Relaxed structures from a DFT study of an In vacancy near the interface of Al2O3 on In-terminated InP(001)

They can include metastable forms and reference structures, such as a clean host or a free molecule. Learned potentials proposed many of the starting structures, and made any amorphous part.

A periodic cell (Al58H2In55O98P48, charge +1), relaxed in HSE06:
261
Lattice="11.8136 0 0 0 11.8136 0 0.3338 0.4991 31.6408" pbc="T T T"
In 6.431 5.726 0.007
In 0.515 0.143 0.068
O 7.892 10.84 0.098
In 8.988 3.087 0.161
In 2.748 3.347 0.241
In 11.497 6.332 0.172
In 6.092 0.042 0.436
In 8.937 9.245 0.91
In 2.94 9.113 0.98
P 4.525 4.769 1.574
P 7.428 1.791 1.711
P 10.303 4.673 1.707
P 1.546 1.733 1.824
P 7.326 7.502 1.774
P 1.368 7.441 1.851
P 10.648 10.802 1.871
P 4.558 10.653 2.039
In 8.981 0.336 3.222
In 11.842 3.227 3.202
In 5.919 3.296 3.154
In 3.08 6.111 3.23
In 8.865 6.121 3.261
In 0.062 9.142 3.323
In 2.992 0.361 3.385
In 5.991 9.015 3.374
P 1.565 4.664 4.707
P 7.401 4.671 4.749
P 10.376 7.619 4.725
P 7.51 10.603 4.703
P 4.554 1.81 4.751
P 10.381 1.811 4.768
P 4.439 7.617 4.806
P 1.565 10.598 4.8
In 6.013 0.269 6.187
In 11.857 0.284 6.205
In 3.039 3.233 6.227
In 8.903 3.25 6.248
In 0.099 6.18 6.177
In 5.977 6.163 6.241
In 8.947 9.127 6.213
In 3.02 9.146 6.282
P 7.453 1.739 7.722
P 1.544 1.752 7.68
P 4.521 4.689 7.73
P 10.419 4.737 7.686
P 1.521 7.671 7.727
P 7.459 7.665 7.702
P 4.518 10.639 7.709
P 10.405 10.606 7.707
In 11.888 3.239 9.137
In 3.044 6.197 9.142
In 3.006 0.289 9.168
In 8.93 0.26 9.183
In 6.006 3.225 9.217
In 8.975 6.226 9.177
In 11.86 9.15 9.218
In 5.989 9.151 9.169
P 10.437 1.75 10.631
P 1.547 4.738 10.605
P 4.521 7.65 10.635
P 4.474 1.753 10.666
P 7.562 4.703 10.665
P 10.399 7.685 10.748
P 7.456 10.605 10.675
P 1.496 10.682 10.696
In 2.981 9.119 12.037
In 5.985 0.293 12.12
In 3.024 3.302 12.073
In 0.135 6.189 12.138
In 6.083 6.213 12.076
In 11.8 0.309 12.225
In 9.024 3.198 12.158
In 8.917 9.196 12.229
P 4.583 4.718 13.498
P 4.438 10.575 13.491
P 7.459 1.795 13.557
P 1.511 7.741 13.625
P 1.452 1.989 13.675
P 10.693 4.566 13.737
P 7.536 7.576 13.671
P 10.269 10.766 13.765
In 3.099 6.2 14.865
In 2.994 0.263 14.952
In 6.007 3.267 15.039
In 5.925 9.105 14.981
P 11.934 3.191 15.061
In 11.634 9.07 15.094
In 9.064 6.06 15.213
In 8.815 0.536 15.334
P 1.772 4.365 16.153
P 4.793 1.386 16.341
P 1.354 10.725 16.397
P 4.553 7.51 16.519
P 7.226 10.667 16.461
P 7.595 4.473 16.645
P 10.55 7.465 16.723
In 2.866 9.046 17.513
In 8.825 9.068 17.511
In 8.991 2.271 17.613
In 3.113 2.595 17.605
In 6.437 6.336 17.904
In 1.429 5.648 18.288
O 1.429 7.701 18.353
In 6.081 12.014 18.428
H 10.272 3.001 18.514
O 7.31 8.039 18.589
O 1.539 1.881 18.806
In 1.131 11.642 18.758
O 7.764 1.266 19.099
O 4.335 3.291 19.11
O 2.743 10.302 19.209
O 8.6 10.179 19.355
O 3.216 5.894 19.616
O 4.344 0.662 19.721
O 5.635 10.19 19.826
O 0.688 4.533 19.883
O 5.95 5.821 19.901
Al 0.814 8.256 19.87
Al 7.134 9.23 19.897
Al 4.533 4.769 19.961
O 11.19 9.208 19.965
Al 1.095 2.823 20.235
Al 4.024 10.831 20.333
O 11.602 11.637 20.281
Al 10.033 10.642 20.35
Al 4.37 2.197 20.733
O 11.767 7.004 20.821
Al 7.939 1.391 20.896
O 11.392 2.422 21.004
O 2.227 8.3 20.976
O 6.232 2.177 21.073
Al 3.029 6.77 21.143
O 2.56 2.864 21.226
O 9.509 0.435 21.306
Al 0.392 5.435 21.382
O 7.109 8.184 21.373
O 4.686 3.985 21.544
Al 6.151 6.665 21.488
O 8.511 3.043 21.63
Al 10.8 8.371 21.627
O 9.457 9.607 21.698
Al 11.335 0.771 21.873
O 3.163 10.612 21.952
Al 10.221 3.211 22.11
Al 6.706 3.631 22.091
O 2.064 5.588 22.085
O 4.49 6.857 22.067
O 7.274 11.938 22.101
O 4.26 1.107 22.316
O 10.841 4.867 22.349
O 6.874 5.404 22.508
Al 2.103 9.239 22.533
O 1.218 0.864 22.573
Al 3.018 4.024 22.578
O 0.283 9.085 22.648
O 9.734 7.374 22.653
Al 8.334 8.569 22.722
Al 5.932 1.031 22.803
Al 8.898 11.473 22.999
Al 2.832 12.084 23.009
O 10.784 11.451 23.254
O 10.935 2.256 23.421
O 6.47 2.64 23.533
Al 10.165 5.99 23.636
O 1.55 3.703 23.744
O 2.806 8.053 23.692
O 4.091 4.713 23.849
O 8.431 9.971 23.895
Al 1.013 2.008 23.967
Al 3.737 6.518 23.974
O 7.51 7.683 24.048
Al 11.751 10.229 23.995
O 8.769 1.097 24.127
Al 7.15 5.983 24.226
O 1.773 10.31 24.185
O 8.851 5.163 24.421
O 2.761 1.215 24.536
O 6.104 0.409 24.572
O 11.643 6.327 24.565
Al 7.275 1.716 24.785
O 5.235 6.813 24.838
Al 1.11 5.076 24.86
Al 10.225 1.616 25.092
Al 2.354 8.919 25.182
Al 8.102 8.937 25.321
O 12.016 1.414 25.409
Al 4.966 4.542 25.382
O 6.707 4.737 25.396
O 2.546 5.935 25.351
O 10.951 9.55 25.401
O 6.3 9.555 25.602
O 9.389 7.575 25.747
Al 8.448 4.117 25.897
Al 11.303 7.752 25.862
O 10.153 3.314 25.958
Al 5.359 8.138 26.04
Al 3.646 1.386 26.071
O 4.553 2.956 26.124
Al 6.036 11.236 26.061
O 7.769 2.485 26.225
O 1.197 8.294 26.326
O 3.675 8.717 26.301
O 0.988 4.269 26.439
O 9.676 0.457 26.479
O 4.528 11.812 26.739
O 8.549 9.714 26.901
Al 10.223 10.514 26.882
Al 0.701 0.973 27.001
O 4.441 5.317 26.996
Al 2.565 5.075 27.141
Al 11.358 3.588 27.237
O 11.05 6.534 27.192
Al 9.282 6.643 27.239
O 6.525 7.437 27.227
O 12.014 11.171 27.23
O 2.343 1.428 27.305
O 8.6 5.046 27.429
O 6.893 12.084 27.407
Al 8.382 1.288 27.588
Al 2.555 8.088 27.71
Al 4.764 3.639 27.886
O 11.489 1.995 28.038
O 1.883 6.43 28.082
Al 5.514 6.322 28.253
Al 7.632 8.861 28.263
O 3.024 3.786 28.356
O 10.784 9.425 28.412
O 4.121 7.556 28.496
Al 5.356 12.171 28.54
O 4.842 2.073 28.621
O 6.116 4.624 28.621
Al 12.048 6.137 28.556
O 6.069 9.673 28.632
O 8.521 2.684 28.736
O 8.81 7.474 28.663
O 11.651 4.43 28.809
O 1.967 9.529 28.821
Al 0.374 10.374 28.767
Al 3.027 1.916 28.937
Al 7.841 4.255 28.908
O 9.186 12.138 29.034
O 3.66 11.941 29.327
Al 10.634 1.234 29.424
Al 5.133 8.546 29.553
Al 9.989 8.407 29.675
O 11.444 7.107 29.813
O 8.46 9.55 29.755
O 6.059 7.075 29.927
Al 2.992 10.498 29.948
O 11.77 11.72 29.895
Al 8.021 11.214 29.986
O 6.424 12.035 30.025
O 1.705 2.148 30.139
Al 0.55 3.502 30.176
O 8.084 4.831 30.619
O 10.879 2.509 30.719
O 4.128 9.359 30.694
H 4.246 3.084 30.836
O 1.267 4.745 31.194
O 10.372 8.47 31.423
O 2.097 10.842 31.413

A periodic cell (Al58H2In55O98P48, net moment 1 μB), relaxed in HSE06:
261
Lattice="11.8136 0 0 0 11.8136 0 0.3338 0.4991 31.6408" pbc="T T T"
In 6.417 5.705 0.018
In 0.499 0.137 0.072
O 7.838 10.81 0.107
In 8.968 3.061 0.163
In 11.489 6.289 0.179
In 2.727 3.316 0.26
In 6.045 0.026 0.431
In 8.889 9.205 0.889
In 2.903 9.092 0.968
P 4.482 4.758 1.572
P 7.379 1.774 1.701
P 10.254 4.653 1.712
P 1.49 1.717 1.832
P 1.326 7.429 1.847
P 7.272 7.482 1.777
P 10.595 10.773 1.85
P 4.503 10.641 2.036
In 5.851 3.262 3.149
In 8.914 0.293 3.203
In 11.759 3.19 3.21
In 3.009 6.079 3.23
In 8.794 6.086 3.264
In 11.802 9.112 3.315
In 2.916 0.321 3.39
In 5.918 8.988 3.371
P 4.466 1.785 4.743
P 1.474 4.635 4.694
P 7.313 4.643 4.745
P 10.294 7.591 4.715
P 7.429 10.578 4.692
P 10.287 1.769 4.763
P 4.356 7.593 4.794
P 1.476 10.565 4.798
In 5.909 0.228 6.176
In 11.753 0.238 6.207
In 2.928 3.195 6.219
In 8.787 3.194 6.243
In 5.866 6.121 6.238
In 11.802 6.131 6.176
In 8.846 9.084 6.204
In 2.916 9.098 6.282
P 1.429 1.717 7.668
P 7.309 1.713 7.719
P 4.378 4.666 7.716
P 10.292 4.686 7.67
P 1.414 7.612 7.71
P 7.338 7.633 7.682
P 4.408 10.603 7.692
P 10.293 10.558 7.698
In 11.758 3.194 9.134
In 2.887 0.247 9.158
In 8.786 0.209 9.156
In 5.825 3.189 9.217
In 2.901 6.143 9.176
In 8.811 6.151 9.156
In 5.85 9.095 9.165
In 11.744 9.079 9.201
P 10.271 1.711 10.584
P 1.401 4.676 10.627
P 4.373 7.616 10.647
P 1.399 10.602 10.646
P 7.3 10.569 10.648
P 4.285 1.744 10.686
P 7.318 4.707 10.651
P 10.284 7.572 10.684
In 11.679 0.237 12.112
In 5.8 0.252 12.095
In 8.809 3.187 12.057
In 2.852 9.073 12.085
In 8.758 9.051 12.102
In 2.802 3.234 12.18
In 11.782 6.1 12.18
In 5.827 6.157 12.174
P 7.276 1.788 13.489
P 4.279 10.597 13.53
P 10.19 10.569 13.538
P 4.301 4.689 13.648
P 1.391 7.652 13.628
P 1.15 1.861 13.679
P 10.378 4.472 13.653
P 7.361 7.578 13.651
In 8.835 0.417 14.944
In 2.794 0.28 15.009
In 5.848 3.223 15.046
P 11.685 3.202 15.024
In 11.549 9.025 15.04
In 5.896 9.244 14.998
In 2.824 6.149 15.17
In 8.931 6.091 15.16
P 10.547 1.752 16.247
P 4.569 1.467 16.396
P 1.269 10.616 16.419
P 7.277 10.852 16.44
P 4.581 7.609 16.476
P 7.413 4.555 16.6
P 10.447 7.464 16.678
In 2.847 9.012 17.531
In 8.811 9.151 17.47
In 3.086 2.904 17.724
In 6.374 6.451 17.919
In 8.986 2.935 17.969
In 1.94 5.477 18.153
In 6.115 0.372 18.425
O 1.516 7.543 18.356
O 7.318 8.125 18.571
In 1.172 11.664 18.722
O 1.627 1.862 18.877
O 7.857 1.42 19.086
O 4.559 3.271 19.184
H 9.735 3.903 19.181
O 2.815 10.344 19.169
O 8.667 10.218 19.352
O 3.482 5.928 19.67
O 4.433 0.686 19.753
Al 0.842 8.142 19.826
O 5.705 10.236 19.832
O 0.865 4.554 19.869
O 6.142 5.831 19.949
O 11.259 9.172 19.949
Al 7.19 9.288 19.903
Al 4.742 4.76 20.021
Al 1.197 2.849 20.262
Al 10.119 10.633 20.333
Al 4.085 10.848 20.308
O 11.679 11.611 20.291
Al 4.461 2.203 20.768
Al 8.026 1.415 20.91
O 11.803 6.993 20.873
O 2.274 8.283 20.946
O 11.476 2.433 21.006
O 6.319 2.159 21.126
Al 3.153 6.794 21.152
O 9.589 0.459 21.298
O 2.677 2.89 21.254
Al 0.501 5.429 21.347
O 7.197 8.23 21.38
Al 6.264 6.702 21.523
O 4.827 3.996 21.613
Al 10.874 8.379 21.63
O 8.583 3.054 21.678
O 9.544 9.635 21.707
Al 11.415 0.77 21.846
O 3.21 10.623 21.93
Al 10.304 3.225 22.108
Al 6.775 3.646 22.13
O 2.173 5.613 22.088
O 4.599 6.906 22.109
O 7.365 11.94 22.111
O 4.337 1.101 22.347
O 10.943 4.873 22.343
O 6.972 5.427 22.54
Al 2.155 9.246 22.491
O 1.286 0.889 22.571
Al 3.108 4.052 22.597
O 9.795 7.395 22.669
Al 8.41 8.599 22.729
O 0.346 9.102 22.659
Al 6.017 1.04 22.804
Al 8.98 11.488 22.993
Al 2.892 12.087 23.014
O 10.858 11.481 23.257
O 11.008 2.293 23.44
O 6.541 2.652 23.567
Al 10.255 5.992 23.607
O 2.862 8.082 23.681
O 1.624 3.727 23.753
O 4.158 4.752 23.871
O 8.505 9.992 23.906
Al 1.073 2.031 23.965
Al 3.803 6.554 23.97
Al 11.819 10.254 23.994
O 8.844 1.105 24.139
O 7.558 7.712 24.052
Al 7.266 6 24.235
O 1.838 10.35 24.18
O 8.946 5.187 24.436
O 2.817 1.24 24.54
O 6.181 0.415 24.581
O 11.705 6.351 24.569
Al 7.35 1.72 24.797
Al 1.174 5.1 24.858
O 5.273 6.83 24.887
Al 10.294 1.637 25.092
Al 2.41 8.953 25.166
Al 8.151 8.964 25.327
O 12.079 1.434 25.417
Al 5.039 4.616 25.398
O 6.787 4.779 25.415
O 2.601 5.965 25.364
O 11.008 9.577 25.402
O 6.35 9.578 25.622
O 9.433 7.608 25.762
Al 8.516 4.133 25.905
Al 11.355 7.775 25.854
O 10.21 3.328 25.968
Al 3.695 1.436 26.07
O 4.602 3.011 26.133
Al 5.403 8.165 26.062
Al 6.082 11.262 26.068
O 7.824 2.503 26.238
O 1.252 8.322 26.312
O 3.722 8.767 26.299
O 1.039 4.3 26.445
O 9.731 0.481 26.498
O 4.576 11.858 26.744
O 8.597 9.74 26.912
Al 10.273 10.533 26.882
Al 0.752 0.996 27.011
O 4.491 5.358 27.02
Al 2.615 5.112 27.14
Al 11.413 3.61 27.239
O 11.104 6.565 27.193
Al 9.337 6.663 27.242
O 12.062 11.194 27.24
O 2.391 1.47 27.31
O 6.576 7.47 27.253
O 8.665 5.062 27.439
O 6.933 12.108 27.419
Al 8.424 1.305 27.595
Al 2.597 8.125 27.697
Al 4.805 3.675 27.889
O 11.535 2.018 28.049
O 1.932 6.465 28.087
Al 5.557 6.35 28.265
Al 7.683 8.873 28.268
O 3.067 3.827 28.369
O 10.829 9.44 28.421
O 4.167 7.601 28.485
Al 5.381 12.216 28.533
O 4.876 2.112 28.631
O 6.167 4.647 28.622
Al 12.098 6.164 28.556
O 8.58 2.704 28.748
O 8.857 7.484 28.67
O 6.134 9.693 28.671
O 11.687 4.458 28.811
O 2.009 9.558 28.815
Al 0.413 10.395 28.774
Al 3.058 1.961 28.946
Al 7.888 4.274 28.908
O 9.197 12.152 29.054
O 3.689 11.976 29.332
Al 10.645 1.256 29.417
Al 5.171 8.57 29.566
Al 10.032 8.414 29.681
O 11.499 7.133 29.818
O 8.513 9.564 29.764
O 6.069 7.083 29.946
Al 3.026 10.527 29.945
O 11.782 11.742 29.894
Al 8.017 11.217 29.984
O 6.432 12.066 30.019
O 1.725 2.177 30.141
Al 0.553 3.513 30.179
O 8.092 4.835 30.629
O 10.886 2.519 30.722
O 4.152 9.383 30.699
H 4.241 3.022 30.887
O 1.258 4.75 31.216
O 10.351 8.419 31.442
O 2.095 10.848 31.395

A periodic cell (Al58H2In55O98P48, net moment 1 μB), relaxed in HSE06:
261
Lattice="11.8136 0 0 0 11.8136 0 0.3338 0.4991 31.6408" pbc="T T T"
In 6.429 5.712 0.016
In 0.505 0.137 0.074
O 7.87 10.829 0.101
In 8.981 3.071 0.162
In 2.741 3.329 0.247
In 11.494 6.313 0.176
In 6.071 0.035 0.432
In 8.915 9.227 0.901
In 2.923 9.103 0.982
P 4.509 4.757 1.568
P 7.409 1.781 1.703
P 10.284 4.659 1.702
P 1.524 1.722 1.822
P 1.353 7.429 1.846
P 7.306 7.488 1.769
P 10.626 10.784 1.861
P 4.538 10.645 2.035
In 8.954 0.314 3.213
In 11.807 3.203 3.198
In 5.891 3.275 3.151
In 3.052 6.088 3.226
In 8.837 6.099 3.256
In 11.845 9.121 3.317
In 2.96 0.338 3.382
In 5.961 8.995 3.366
P 4.518 1.789 4.737
P 1.528 4.638 4.687
P 7.369 4.651 4.737
P 10.344 7.595 4.709
P 7.479 10.581 4.684
P 10.347 1.787 4.758
P 4.408 7.597 4.789
P 1.532 10.576 4.789
In 5.97 0.236 6.17
In 11.816 0.254 6.2
In 2.987 3.201 6.214
In 8.861 3.221 6.242
In 5.937 6.137 6.231
In 11.868 6.143 6.164
In 8.905 9.097 6.197
In 2.981 9.117 6.273
P 1.502 1.719 7.668
P 7.4 1.71 7.693
P 4.458 4.668 7.694
P 10.371 4.71 7.672
P 1.48 7.629 7.692
P 7.413 7.644 7.68
P 4.481 10.607 7.689
P 10.36 10.569 7.681
In 11.834 3.203 9.129
In 2.993 6.167 9.135
In 2.96 0.244 9.161
In 8.87 0.219 9.153
In 5.924 3.189 9.176
In 8.916 6.198 9.165
In 5.938 9.116 9.167
In 11.809 9.092 9.185
P 4.42 1.723 10.643
P 10.364 1.707 10.581
P 1.495 4.709 10.582
P 7.439 4.693 10.599
P 4.463 7.622 10.624
P 1.461 10.591 10.643
P 10.351 7.649 10.724
P 7.403 10.574 10.658
In 8.896 3.178 12.049
In 11.753 0.226 12.129
In 5.921 0.257 12.111
In 2.966 3.271 12.064
In 5.994 6.177 12.091
In 11.897 6.152 12.135
In 2.923 9.061 12.066
In 8.867 9.159 12.213
P 7.404 1.769 13.516
P 1.343 1.892 13.53
P 4.499 4.688 13.52
P 4.37 10.564 13.491
P 10.528 4.489 13.571
P 7.477 7.553 13.65
P 1.487 7.656 13.653
P 10.238 10.731 13.72
P 11.582 2.914 14.739
In 2.912 0.285 14.938
In 5.955 3.224 15.023
In 3.015 6.08 15.018
In 5.899 9.121 14.973
In 11.608 9.041 15.062
In 9.036 6.024 15.169
In 8.83 0.569 15.283
P 1.618 4.381 16.304
P 4.712 1.391 16.353
P 1.311 10.717 16.394
P 7.224 10.697 16.43
P 4.55 7.536 16.503
P 7.549 4.463 16.62
P 10.51 7.452 16.687
In 2.863 9.07 17.508
In 8.807 9.079 17.468
In 8.969 2.288 17.584
In 3.11 2.768 17.575
In 6.424 6.357 17.888
In 1.617 5.679 18.351
O 1.462 7.734 18.398
In 6.073 12.033 18.4
H 10.265 2.983 18.494
O 7.315 8.05 18.579
In 1.174 11.695 18.739
O 1.609 1.905 18.846
O 7.767 1.267 19.091
O 4.384 3.309 19.142
O 2.763 10.334 19.21
O 8.632 10.171 19.349
O 3.325 5.953 19.695
O 4.395 0.667 19.752
O 5.652 10.181 19.832
O 0.777 4.569 19.947
O 6.026 5.83 19.922
Al 0.852 8.28 19.908
Al 7.156 9.239 19.885
Al 4.607 4.785 19.991
O 11.209 9.206 19.996
Al 1.151 2.854 20.257
Al 10.063 10.644 20.337
Al 4.051 10.837 20.335
O 11.637 11.636 20.27
Al 4.409 2.214 20.73
Al 7.972 1.401 20.882
O 11.823 7.035 20.886
O 11.438 2.434 21.013
O 2.276 8.337 21.012
O 6.273 2.187 21.088
Al 3.097 6.82 21.202
O 9.546 0.451 21.294
O 2.613 2.888 21.261
Al 0.458 5.464 21.424
O 7.157 8.204 21.376
Al 6.208 6.684 21.502
O 8.552 3.058 21.627
O 4.752 4.007 21.575
Al 10.832 8.399 21.652
O 9.488 9.65 21.726
Al 11.373 0.771 21.844
O 3.193 10.646 21.972
Al 10.263 3.227 22.107
Al 6.744 3.649 22.094
O 2.132 5.632 22.144
O 4.561 6.897 22.122
O 7.315 11.949 22.101
O 4.301 1.145 22.331
O 10.884 4.886 22.363
O 6.93 5.421 22.523
O 1.245 0.884 22.575
Al 3.071 4.044 22.6
Al 2.134 9.277 22.561
O 9.759 7.401 22.672
Al 8.359 8.595 22.731
O 0.314 9.116 22.672
Al 5.977 1.058 22.79
Al 8.937 11.476 22.985
Al 2.872 12.134 23
O 10.82 11.481 23.259
O 10.965 2.296 23.441
O 6.52 2.66 23.54
Al 10.202 6.005 23.635
O 2.84 8.079 23.716
O 1.581 3.725 23.756
O 4.128 4.734 23.874
O 8.454 9.99 23.912
Al 1.025 2.032 23.963
Al 3.768 6.538 23.986
Al 11.779 10.259 24.012
O 8.805 1.099 24.128
O 7.526 7.701 24.057
Al 7.202 5.994 24.234
O 1.794 10.329 24.219
O 8.894 5.183 24.439
O 2.785 1.245 24.537
O 6.135 0.425 24.569
O 11.672 6.349 24.575
Al 7.314 1.723 24.781
Al 1.139 5.094 24.867
O 5.25 6.819 24.884
Al 10.254 1.626 25.088
Al 2.375 8.939 25.203
Al 8.119 8.954 25.33
O 12.042 1.421 25.412
Al 5.003 4.587 25.403
O 6.746 4.761 25.413
O 2.572 5.95 25.372
O 10.971 9.568 25.412
O 6.315 9.57 25.618
O 9.406 7.594 25.76
Al 8.477 4.125 25.905
Al 11.323 7.769 25.869
O 10.175 3.32 25.97
Al 3.668 1.417 26.069
O 4.576 2.989 26.135
Al 5.375 8.155 26.064
Al 6.054 11.258 26.054
O 7.792 2.493 26.228
O 1.216 8.306 26.343
O 3.693 8.74 26.327
O 1.007 4.286 26.448
O 9.699 0.468 26.487
O 4.548 11.838 26.737
O 8.565 9.726 26.914
Al 10.24 10.525 26.889
Al 0.724 0.983 27.004
O 4.463 5.338 27.022
Al 2.587 5.09 27.148
Al 11.38 3.596 27.241
O 11.07 6.546 27.197
Al 9.304 6.652 27.245
O 12.035 11.182 27.24
O 2.364 1.448 27.306
O 6.545 7.457 27.252
O 8.626 5.053 27.439
O 6.909 12.094 27.409
Al 8.399 1.295 27.588
Al 2.571 8.099 27.724
Al 4.781 3.655 27.895
O 11.51 2.002 28.044
O 1.903 6.44 28.098
Al 5.531 6.334 28.271
Al 7.65 8.864 28.271
O 3.042 3.801 28.368
O 10.802 9.431 28.419
O 4.137 7.57 28.512
Al 5.367 12.188 28.534
O 4.857 2.087 28.627
O 6.137 4.633 28.632
Al 12.066 6.144 28.56
O 8.541 2.69 28.741
O 8.829 7.478 28.671
O 6.094 9.683 28.658
O 11.661 4.439 28.814
O 1.983 9.539 28.831
Al 0.39 10.381 28.774
Al 3.04 1.932 28.942
Al 7.861 4.262 28.912
O 9.192 12.142 29.04
O 3.673 11.953 29.326
Al 10.641 1.238 29.421
Al 5.151 8.556 29.57
Al 10.007 8.409 29.68
O 11.465 7.116 29.816
O 8.481 9.555 29.763
O 6.069 7.08 29.943
O 11.773 11.724 29.9
Al 3.007 10.51 29.953
Al 8.02 11.216 29.985
O 6.429 12.05 30.02
O 1.712 2.154 30.138
Al 0.552 3.501 30.178
O 8.091 4.83 30.625
O 10.882 2.508 30.72
O 4.14 9.372 30.704
H 4.242 3.044 30.856
O 1.266 4.742 31.201
O 10.367 8.45 31.432
O 2.098 10.846 31.411
